r2SCAN+rVV10 predicts that the band of the symmetric C-H stretch of CH3 bonded to Si (one mode per cell) at the reacting site after the step SiH3CH3(g) → SiH2CH3* + H* (at the two atoms of one dimer (bare Si and bare Si)) on silicon (001) (clean, 2x1 reconstruction) (2.4 nm² cell) (remark: the product may have lower forms) has a bond length averaged over the stretching bonds of 1.093 Å and a Cartesian interatomic force constant along the bond of 30.4 eV/Å².
rev-vdW-DF2 gives the band of the antisymmetric Si-Cl stretch of Cl bonded to Si (2 modes per cell) at the reacting site after the step O-H* + Si(nPr)Cl3 → O-SiCl3* + C3H8 on (101)-oriented alpha-cristobalite SiO2 with 4.9 Q3 Si-OH surface sites per nm² (1.6 nm² cell) (remark: the product may have lower forms) a bond length averaged over the stretching bonds of 2.039 Å.